Relaxed structures from a DFT study of the recoil ejection of O from the surface of initially bare Cu(111), then modified (added O: 18.2 per nm²)

They can include metastable forms, forms that only their symmetry keeps from distorting, and reference structures, such as a clean host or a free molecule. Many lattices were held, and may come from another functional. Learned potentials proposed many of the starting structures, and made any amorphous part.

A slab (60 Cu and 12 O atoms, net moment 3.1 μB), relaxed in r2SCAN with the first 24 atoms held:
72
Lattice="8.7209 0 0 -4.3605 7.5525 0 0 0 26" pbc="T T F"
Cu 2.907 0 2
Cu 7.267 0 2
Cu 0.727 1.259 2
Cu 5.087 1.259 2
Cu -1.454 2.518 2
Cu 2.907 2.518 2
Cu 0.727 3.776 2
Cu 5.087 3.776 2
Cu -1.454 5.035 2
Cu 2.907 5.035 2
Cu -3.634 6.294 2
Cu 0.727 6.294 2
Cu 1.454 0 4.056
Cu 5.814 0 4.056
Cu -0.727 1.259 4.056
Cu 3.634 1.259 4.056
Cu 1.453 2.518 4.056
Cu 5.814 2.518 4.056
Cu -0.727 3.776 4.056
Cu 3.634 3.776 4.056
Cu -2.907 5.035 4.056
Cu 1.453 5.035 4.056
Cu -0.727 6.294 4.056
Cu 3.634 6.294 4.056
Cu 2.175 1.232 6.147
Cu 6.542 1.256 6.105
Cu -0.011 2.512 6.118
Cu 4.359 2.516 6.08
Cu 2.168 3.768 6.108
Cu 6.521 3.771 6.136
Cu -0.019 5.002 6.117
Cu 4.365 5.016 6.109
Cu -2.162 6.284 6.15
Cu 2.189 6.284 6.112
Cu 4.367 7.534 6.09
Cu -0.012 7.551 6.109
Cu 0.717 1.246 8.136
Cu 5.1 1.245 8.115
Cu 2.887 2.534 8.115
Cu 0.81 6.279 8.079
Cu 5.076 6.275 8.087
Cu 2.88 7.537 8.146
Cu 7.24 2.536 8.156
Cu 0.763 3.771 8.188
Cu -1.484 4.955 8.213
Cu 2.939 5.021 8.169
Cu 2.849 0.029 8.38
O 4.307 2.428 9.373
O -0.519 6.215 9.455
Cu 4.814 4.198 9.605
O 8.092 0.951 9.654
O -1.932 3.545 9.794
O 5.179 6 9.971
O 0.789 3.842 10.18
Cu 1.414 2.148 10.361
O 2.434 0.673 10.472
Cu 0.826 6.911 10.543
Cu 6.694 1.867 10.77
Cu 3.701 6.876 10.774
Cu 2.271 4.574 10.995
Cu 3.866 1.611 11.197
Cu -0.732 4.355 11.153
Cu -2.166 6.592 11.289
O 6.547 0.124 11.555
O 5.338 2.325 12.147
O 3.494 5.441 12.124
Cu 4.714 4.057 12.22
O -2.012 5.051 12.342
Cu 5.159 0.773 13.164
Cu -0.635 5.9 13.194
Cu 2.075 5.965 13.187
O 0.692 6.745 14.082
